DFT-PBE gives a neutral Ga-site vacancy in α-gallia (40-atom host supercell, Ga-rich regime) a formation energy of 8.64 eV.
DFT-PBEsol predicts that N on the O site (next to 1 Ti) in ordered PbZr0.5Ti0.5O3 (P4mm) (4.17% N-doped) has a length of lattice vector a of 5.627 Å, a length of lattice vector c of 4.274 Å, a mean separation between the doped site and its nearest neighbour (NN) of 1.877 Å and a change in average atomic volume of -0.014 %.
DFT-PBE gives a (001)-oriented ζ-diiron nitride surface (9.5 Å thick) an average DOS within approximately ±0.2 eV of the Fermi level of 0.991 states/eV per atom, a spin polarisation near the Fermi level of -45.65 % and a maximum atom-resolved spin moment of 2.320 μ_B.
DFT-r2SCAN gives Fe2TaVO8 (Amm2) (remark: doubtful) a direction-averaged hole mass m_h (harmonic mean) of 3.040 mₑ.
DFT-PBE gives a (010)-oriented LaCu2InO4 surface (C2/m) (9.1 Å thick) an ionization potential (IP) of 3.98 eV.
r2SCAN+SOC gives PbSn4 (I-4m2) (remark: doubtful) an average DOS within approximately ±0.2 eV of the Fermi level of 0.093 states/eV per atom.
Experimentally, bulk HfO2 (phase not stated) has a smallest direct gap of 5.9 eV. DFT (LDA) predicts that the (100) surface of HfO2 (P42/nmc) (9.0 Å film) has a theoretical min. direct gap of 3.200 eV.
PET-OMat-S (machine-learned potential) predicts that SrPdCdGa2 (P4/nmm) has an elastic stiffness c44 of 23.13 GPa.
r2SCAN+rVV10 predicts that a nanosheet of SnSb2Te4 (R-3m) (2-layer-thick film) has an ionization potential (IP) of 4.85 eV.
DFT-r2SCAN predicts that ordered Sn0.25Ge0.5Si0.25O2 (C2) has a cell volume per atom of 15.1 Å3/atom.
DFT-PBE predicts that a neutral Lu-site vacancy in hexagonal lutetium disilicide (supercell of 36 atoms) has an average DOS within approximately ±0.4 eV of the Fermi level of 0.467 states/eV per atom.
SevenNet-l3i5 (machine-learned potential) predicts that Bi on the Ti site in ordered Ba0.5Sr0.5Ti0.5Zr0.5O3 (F-43m) (on 1 of 4 sublattice sites) has a substitution energy of 7.30 eV.
HSE06@PBE gives a (11-20)-oriented ordered Ca0.5Sr0.5F2 surface (R-3m) (4.0 Å thick) an ionization potential (IP) of 8.93 eV.
DFT-r2SCAN predicts that the (10-10) surface of WAl5 (P6322) (12.8 Å film) has an average DOS within approximately ±0.2 eV of the Fermi level of 0.310 states/eV per atom.
DFT-PBE gives a (010)-oriented ordered Cs0.5Rb0.5 surface (P21/m) (16.8 Å thick) a work function Φ of 0.67 eV.
vdW-DF-cx predicts that Sb substituting for S in CsCrS2 (R-3m) (1 in 14) (remark: doubtful: the moment doesn't fit the electron count, so bands are partly filled on this k-mesh) has a net spin magnetization integrated over the cell of 20.14 μ_B and a maximum atom-resolved spin moment of 3.164 μ_B.
SevenNet-0 (machine-learned potential) gives a neutral O interstitial defect in ordered Ta0.5Nb0.5N (P-6m2) (vs. pure elements, 36 atoms/cell) a formation energy of 0.35 eV.
DFT-r2SCAN gives the (010) surface of Rb2Pd3Se4 (Fddd) (5.5 Å film) an E_surf of 0.73 J/m^2.
DFT-PBE predicts that a (100)-oriented FeB-type hafnium monosilicide surface (Pnma) (10.3 Å thick) has an average DOS within approximately ±0.2 eV of the Fermi level of 0.511 states/eV per atom.
DFT-r2SCAN predicts that a neutral Ge interstitial in Ca2Ge (I4/mmm) (under +1.5% of biaxial strain in the (001) plane, 24-atom cell, Ca-rich) (remark: doubtful: it includes the strain energy of another functional's geometry) has a formation energy of 2.70 eV.
Measurements on Pd (Fm-3m) find a work function of 4.99 eV (Richardson value, thermionic emission). DFT-r2SCAN predicts that a (001)-oriented palladium surface (Fm-3m) (11.7 Å thick) has a work function Φ of 5.09 eV.
MS2 predicts that ordered Zn0.5Cd0.5Te (P-4m2) (remark: doubtful: it includes the strain energy of another functional's geometry) has a mixing energy relative to CdTe and ZnTe in the F-43m structure of 14.39 meV/atom.
DFT-r2SCAN gives a (010)-oriented GeSi2 surface (Imm2) (d_slab = 17.7 Å, hydrogen termination) a CBM depth below vacuum of 3.67 eV.
DFT-PBE gives the (001) surface of rock-salt NbC (Fm-3m) (11.2 Å film) an average DOS within approximately ±0.2 eV of the Fermi level of 0.368 states/eV per atom.
DFT-PBEsol gives a (11-20)-oriented CoPd surface (R-3m) (7.9 Å thick) (remark: doubtful) a spin polarisation near the Fermi level of -77.07 %.
DFT-PBEsol gives a (010)-oriented ordered AlP0.2As0.8 surface (Cm) (8.0 Å thick) an ionization potential (IP) of 5.46 eV.
DFT-PBE predicts that the (10-10) surface of TiSiC2 (P63mc) (5.6 Å film) has an average nearest-neighbour interatomic distance of 1.895 Å, a film thickness (nucleus to nucleus) of 5.044 Å and a smallest interatomic separation of 1.803 Å.
DFT-PBEsol predicts that ordered K0.5Li0.5TaO3 (Pmm2) has a length of lattice vector a of 3.969 Å, a b of 7.935 Å, a length of lattice vector c of 3.980 Å, a ρ of 6.675 g/cm³, an average nearest-neighbour interatomic distance of 2.027 Å and a mean interatomic distance between lithium and its 4 nearest neighbouring atoms of 2.032 Å.
HSE06@PBE gives the (010) surface of Ga5As4Sb (Cm) (6.1 Å film) an ionization potential (IP) of 5.25 eV.
DFT-PBEsol gives a (11-20)-oriented Pb4SnSe4Te surface (R3m) (6.5 Å thick) an ionization potential (IP) of 4.47 eV.
rSCAN gives Zn on the Ga site in NaLiGaH2 (I4mm) (on 1 of 5 sublattice sites) (remark: doubtful: it includes the strain energy of another functional's geometry) a substitution energy of 0.29 eV.
DFT-PBE predicts that the (11-20) surface of PbSnSe2 (R-3m) (13.0 Å film) has a CBM depth below vacuum of 3.82 eV.